1. Ni3Sn(100) surface (space group Pmmn), 8.6 Å thick: DFT (r2SCAN) (remark: doubtful) density of states within about 0.2 eV of the Fermi level 0.972 states/eV per atom
2. PtSeTe (space group P3m1), neutral Te vacancy defect, pure-element reservoirs, 27-atom supercell: PET-MAD-S 1.6 (machine-learned potential) (remark: doubtful: it includes the strain energy of another functional's geometry) formation energy 2.09 eV
3. ScGaBiAlO6 (space group R3): MACE-MPA-0 (machine-learned potential) elastic Debye temperature 475.0 K
4. CuInTe2(010) surface (space group C2/m), 6.2 Å thick: DFT (PBE) mean distance to the nearest neighbour 2.734 Å, distance between the film's outermost nuclei 5.000 Å, shortest distance between two atoms 2.617 Å